Computed values

DFT-r2SCAN run on V_O with 2 added H near the a-Hf0.5Zr0.5O2/a-SiO2 interface, 1.2 Å from interface 1 on the amorphous Hf0.5Zr0.5O2 side (remark: one site in one model; one charge is only metastable; the passivant doesn't stay bonded at the defect; its depth differs with its charge; the same calculation in HSE06 missed its lab check) finished: transition level above valence band of amorphous Hf0.5Zr0.5O2 (+3/+2) = -0.02 eV